First-principles data

crystal  space group  case  theory  remark  result
WRh intermetallic  Pmma, #51  -  r2SCAN+SOC  -  volume 14.6 Å³/atom
Ti4RuPd intermetallic  P4/mmm, #123  -3% (001) biaxial strain, out-of-plane dimension fixed  DFT-LDA  doubtful: the average over energy may be far from the value at the Fermi level itself, and can even change the other way  density of states within about 0.2 eV of the Fermi level 0.671 states/eV per atom
TaNbCo2SiGe  I-4  -  PET-OMat-S (machine-learned potential)  -  transverse speed of sound in a polycrystal 3.255 km/s; elastic Debye temperature 436.1 K
silver indium antimonide AgInSb  Fmmm, #69  -  DFT (PBEsol)  -  density of states within about 0.2 eV of the Fermi level 0.426 states/eV per atom; Drude plasma energy (mean over directions) 6.987 eV; resistivity times mean free path, ρλ (mean over directions) 10.44 10⁻¹⁶ Ω m²
NiGaAl intermetallic  F-43m, #216  -  DFT (PBEsol)  -  lowest optical phonon at the zone centre (negative if imaginary) 210.2 cm⁻¹; electron-phonon coupling constant λ 0.346; electrons' mean free path at 300 K 13.18 nm
Ir5Co  P4/mmm  -  PET-OMat-S (machine-learned potential)  -  elastic constant C44 231.7 GPa; highest zone-centre vibration of the computed cell 240.3 cm⁻¹; Poisson's ratio (Hill average) 0.232; longitudinal speed of sound in a polycrystal 5.260 km/s; transverse speed of sound in a polycrystal 3.108 km/s; elastic Debye temperature 426.1 K
sodium diselenide  P6_3/mmc, #194  -  vdW-DF3-opt1  -  volume 24.6 Å³/atom
cesium magnesium silver telluride CsMgAgTe2  I-4m2, #119  -  DFT (PBEsol)  -  volume 32.2 Å³/atom
calcium tin selenide CaSn2Se3  Immm, #71  [001]–[010] shear strain: +1.5%  r2SCAN meta-GGA  doubtful: the cell may not be fully relaxed  mean distance to the nearest neighbour 2.984 Å; shortest distance from Se to its first shell of neighbours 2.977 Å; longest distance from Se to its first shell of neighbours 3.052 Å
mercury phosphide HgP2  P6_3/mmc, #194  -  HSE06 hybrid DFT  doubtful: it relaxed to a cell whose proportions differ from the given one's by over 8%  lowest optical phonon at the zone centre (negative if imaginary) 10.30 cm⁻¹
scandium aluminum tantalum oxide ScAlTa2O8  Imm2, #44  -  PET-OMat-S (machine-learned potential)  -  volume 11.4 Å³/atom
Mg2Y3Lu intermetallic  P4/mmm, #123  -  r2SCAN meta-GGA  -  volume 29.1 Å³/atom